rVV10 run on monoclinic Ga6Te4SeS (Cm), isolated sheet, 1 monolayer finished: cleavage energy = 0.33 J m-2
r²SCAN+D3(BJ)-ATM run on monoclinic Sn4GeS4Se6 (Cm), isolated sheet, 1 monolayer finished: cleavage energy = 0.24 J m-2
rev-vdW-DF2 run on orthorhombic PbCN2 (Pnma), isolated sheet, 2-layer slab finished: cleavage energy = 0.37 J m-2
r²SCAN+rVV10 run on monoclinic ordered TiS0.5Te1.5 (Pm), isolated sheet, 2-layer slab finished: cleavage energy = 0.34 J m-2
vdW-DF3-opt1 run on monoclinic Hf4TiSSe9 (Cm), isolated sheet, 1 monolayer (remark: doubtful: differences from other cells or methods may come from unequal k-meshes, smearings or other settings) finished: cleavage energy = 0.32 J m-2
rVV10 run on orthorhombic MoSSe (Pnnm), isolated sheet, 3-layer slab finished: cleavage energy = 0.48 J m-2
r²SCAN+D3(BJ)-ATM run on monoclinic RhTeBr (C2/m), isolated sheet, 2-layer slab finished: cleavage energy = 0.27 J m-2
r²SCAN+rVV10 run on rhombohedral MnS2 (R-3m), isolated sheet, 1 monolayer finished: cleavage energy = 0.21 J m-2